Calculated properties

clean tungsten (110) surface, reaction [C3H8N]* + HfCl4 → Cl* + [C3H8N]HfCl3* at a full inhibitor layer of trimethylamine (bound by NMe3 → C3H8N* + ½ H2; 3.4 per nm²), 1.48 nm² cell
functional: r2SCAN+rVV10
remark: includes a rearrangement of the surface
Bader charge on the reacting W atom in the transition state: 0.10 e
Bader charge on the reacting N atom in the transition state: -1.19 e
Bader charge on the reacting Hf atom in the transition state: 2.31 e
Bader charge on the reacting Cl atom in the transition state: -0.72 e